formula & space group & system & method & result \\
\hline
yttrium cyanamide (Y$_{2}$(CN$_{2}$)$_{3}$) & C2/m, No. 12 & Mg interstitial (Mg$_\text{i}$) & r2SCAN & ΔV$_{rel}$(Mg_i) 2.0 Å^3 \\
IrO$_{4}$Sc & P2$_{1}$/c, No. 14 & Mg interstitial (Mg$_\text{i}$) & r2SCAN & ΔV$_{rel}$(Mg_i) 8.7 Å^3; change in total magnetic moment of the cell on adding one Mg atom 1.92 Bohr magnetons \\